Task: estimate the r2SCAN meta-GGA result for MnPtO₄ [Fdd2, No. 43].
Answer: E_form -1.3 eV per atom

Task: estimate the r2SCAN meta-GGA result for SrCuScTe3 [Cmcm].
Answer: E_form -1.3 eV per atom

Q: What does DFT (PBE) give for barium monoferrite (BaFe₂O₄) [C2, No. 5]?
A: The E_form is -1.9 eV per atom.

Q: What does r2SCAN+rVV10 give for Ba₃As₄O₁₂Br₂ [P-3, No. 147]?
A: The E_form is -2.0 eV per atom.